freestanding (001)-oriented antipolar Pbca ZrO2 thin film with a thickness of 5 cation layers, hkl relative to a 10.1 Å × 5.3 Å × 5.1 Å cell, unpassivated; r2SCAN+rVV10 (remark: not checked against measurements; it may have no barrier to the lower form; only metastable); surface energy per unit area (mean of both faces) 2.02 J/m^2; energy measured from that of the bulk P21/c monoclinic structure 690.6 meV per cation; excess energy over the most stable geometry identified for the same slab 77 meV per cation; size of the vacuum-level shift from one face to the other 0.00 eV
freestanding (100)-oriented antipolar Pbca Hf0.5Zr0.5O2 thin film with a thickness of 6 cation layers, indices defined for lattice constants 10.0, 5.2, 5.1 Å, hafnium and zirconium occupying alternate planes, double-sided adsorption with 1 HCl per side in a 27 Å² cell; LDA on r2SCAN+rVV10 geometries (remark: not checked against measurements); surface energy per unit area (mean of both faces, relative to the crystal and free HCl at 0 K) 0.65 J/m^2; ΔE vs. bulk m-phase (P21/c) and free HCl at 0 K 204.8 meV per cation; bulk energy of the parent phase with respect to monoclinic P21/c bulk 26.8 meV per cation